{"formula": "L12 GeMn₃", "sg": "Pm3̄m, no. 221", "case": "(110) slab, outermost layer a half-occupied layer of Mn, subsurface MnGe", "xc": "DFT (r2SCAN)", "outer atoms move out from slab middle (Mn) [Å]": -0.01}
{"formula": "PRhSb", "sg": "P2₁/c, no. 14", "case": "(001) slab, outermost layer Sb, subsurface P", "xc": "DFT (r2SCAN)", "outer atoms move out from slab middle (Sb) [Å]": -0.06}
{"formula": "GeMn₂S₄", "sg": "Pnma, no. 62", "case": "(110) slab, outermost layer a half-occupied layer of Mn, subsurface 2 S, GeS₂, Mn, a half-occupied layer of Mn and Mn", "xc": "DFT (r2SCAN)", "outer atoms move out from slab middle (Mn) [Å]": -0.47}
{"formula": "MnFe3O5", "sg": "Cmcm", "case": "(132) surface, ending in O (out of FeO) over Fe (out of FeO) and O", "xc": "r²SCAN+U", "outer atoms move out from slab middle (O) [Å]": -0.13}
{"formula": "Cl₄CrCs₂", "sg": "I4/mmm, no. 139", "case": "(110) slab, outermost layer a half-occupied layer of Cl, subsurface Cs₂CrCl₂", "xc": "r²SCAN+rVV10", "outer atoms move out from slab middle (Cl) [Å]": -0.06}
{"formula": "PaP2", "sg": "P4/nmm", "case": "(101) surface, ending in P over P and Pa", "xc": "DFT (r2SCAN)", "outer atoms move out from slab middle (P) [Å]": -0.10}
{"formula": "LaRhSi", "sg": "P2₁3, no. 198", "case": "(100) slab, outermost layer Rh, subsurface La", "xc": "DFT (r2SCAN)", "outer atoms move out from slab middle (Rh) [Å]": -0.04}
{"formula": "A15 Mo₃Pt", "case": "(100) slab, outermost layer a half-occupied layer of Mo, subsurface Mo₂Pt", "xc": "DFT (r2SCAN)", "outer atoms move out from slab middle (Mo) [Å]": -0.20}
{"formula": "BiTaO4", "sg": "P-1", "case": "(001) surface, ending in O over Bi, O, O, Ta and O", "xc": "DFT (r2SCAN)", "outer atoms move out from slab middle (O) [Å]": -0.13}
{"formula": "La2CoIrO6", "sg": "P21/c", "case": "(11-3) surface, ending in O over 3 O", "xc": "DFT (r2SCAN)", "outer atoms move out from slab middle (O) [Å]": -0.34}
{"formula": "arsenopyrite-type P₂Rh", "sg": "P2₁/c, no. 14", "case": "(010) slab, outermost layer P, subsurface Rh", "xc": "DFT (r2SCAN)", "outer atoms move out from slab middle (P) [Å]": -0.01}
{"formula": "O₄RuZn", "sg": "P2/c, no. 13", "case": "(001) slab, outermost layer O, subsurface O and ZnRu", "xc": "DFT (r2SCAN)", "outer atoms move out from slab middle (O) [Å]": 0.49}
{"formula": "Ba₂O₁₀P₂U", "sg": "C2/m, no. 12", "case": "(001) slab, outermost layer O, subsurface O and Ba", "xc": "DFT (r2SCAN)", "outer atoms move out from slab middle (O) [Å]": -0.01}
{"formula": "FeTiTaO6", "sg": "P42nm", "case": "(100) surface, ending in 3 O over FeTiTa", "xc": "r²SCAN+U", "outer atoms move out from slab middle (O) [Å]": 0.06}
{"formula": "BaGa₂Pd₂Sc", "sg": "P3̄m1, no. 164", "case": "(0001) slab, outermost layer a half-occupied layer of Ba, subsurface PdGa", "xc": "DFT (r2SCAN)", "outer atoms move out from slab middle (Ba) [Å]": -0.36}
{"formula": "Bi₆Cr₂O₁₅", "sg": "Ccc2, no. 37", "case": "(110) slab, outermost layer O, subsurface Cr, O, O, O, Bi, O and Bi", "xc": "DFT (r2SCAN)", "outer atoms move out from slab middle (O) [Å]": -0.31}
{"formula": "MnSn5Se6", "sg": "C2/m", "case": "(10-1) surface, ending in Se over MnSn5Se4", "xc": "r²SCAN+rVV10", "outer atoms move out from slab middle (Se) [Å]": -0.10}
{"formula": "Br₉Nb₂Rb₃", "sg": "P6₃/mmc, no. 194", "case": "(0001) slab, outermost layer Rb, subsurface 3 Br", "xc": "r²SCAN+rVV10", "outer atoms move out from slab middle (Rb) [Å]": -0.23}
{"formula": "Sr2ScGeSe5", "sg": "Cmc21", "case": "(010) surface, ending in half a plane of Se over Se", "xc": "r²SCAN+rVV10", "outer atoms move out from slab middle (Se) [Å]": 0.01}
{"formula": "NaAlGe", "sg": "P4/nmm", "case": "(100) surface, ending in half a plane of NaAlGe over NaAlGe", "xc": "DFT (r2SCAN)", "outer atoms move out from slab middle (Na) [Å]": -0.13, "outer atoms move out from slab middle (Al) [Å]": -0.22, "outer atoms move out from slab middle (Ge) [Å]": -0.05}
{"formula": "half-Heusler AuSnY", "case": "(100) slab, outermost layer a half-occupied layer of Au, subsurface YSn", "xc": "DFT (r2SCAN)", "outer atoms move out from slab middle (Au) [Å]": -0.55}
{"formula": "α-BaHfO₈P₂", "case": "(001) slab, outermost layer a half-occupied layer of Ba, subsurface O", "xc": "DFT (r2SCAN)", "outer atoms move out from slab middle (Ba) [Å]": -0.33}
{"formula": "Mo9Se11", "sg": "Cmcm", "case": "(001) surface, ending in 3 Se over 3 Mo", "xc": "DFT (r2SCAN)", "outer atoms move out from slab middle (Se) [Å]": 0.02}
{"formula": "C₂NbTi₂", "sg": "C2/c, no. 15", "case": "(101) slab, outermost layer C2NbTi2, subsurface C2NbTi2", "xc": "DFT (r2SCAN)", "outer atoms move out from slab middle (C) [Å]": -0.03, "outer atoms move out from slab middle (Ti) [Å]": -0.25, "outer atoms move out from slab middle (Nb) [Å]": 0.02}
{"formula": "Nb₂O₇Sn₂", "sg": "C2/m, no. 12", "case": "(010) slab, outermost layer Sn, subsurface 2 O", "xc": "DFT (r2SCAN)", "outer atoms move out from slab middle (Sn) [Å]": -0.01}
{"formula": "Ni₂SnTm₂", "sg": "P4/mbm, no. 127", "case": "(100) slab, outermost layer Tm, subsurface Ni", "xc": "DFT (r2SCAN)", "outer atoms move out from slab middle (Tm) [Å]": -0.13}
{"formula": "HfS₃", "sg": "P2₁/m, no. 11", "case": "(001) slab, outermost layer 2 S, subsurface Hf", "xc": "r²SCAN+rVV10", "outer atoms move out from slab middle (S) [Å]": 0.00}
{"formula": "As₂CaMg₂", "sg": "P3̄m1, no. 164", "case": "(0001) slab, outermost layer Mg, subsurface As", "xc": "DFT (r2SCAN)", "outer atoms move out from slab middle (Mg) [Å]": -0.16}
{"formula": "PbSb2O6-type O₆Sb₂Sr", "case": "(101̄0) slab, outermost layer a half-occupied layer of SrO₂, subsurface Sb", "xc": "DFT (r2SCAN)", "outer atoms move out from slab middle (O) [Å]": 0.00, "outer atoms move out from slab middle (Sr) [Å]": -0.14}
{"formula": "CsMoN₃O₁₁", "sg": "C2, no. 5", "case": "(101̄) slab, outermost layer 2 O, subsurface O (out of ON), ON, N (out of ON) and O", "xc": "DFT (r2SCAN)", "outer atoms move out from slab middle (O) [Å]": -0.01}
{"formula": "AsKO₃", "sg": "P2₁2₁2₁, no. 19", "case": "(001) slab, outermost layer O, subsurface K", "xc": "DFT (r2SCAN)", "outer atoms move out from slab middle (O) [Å]": -0.15}
{"formula": "Th2S3-type O₃Ti₂", "case": "(001) slab, outermost layer TiO, subsurface O", "xc": "r²SCAN+U", "outer atoms move out from slab middle (Ti) [Å]": -0.14, "outer atoms move out from slab middle (O) [Å]": 0.04}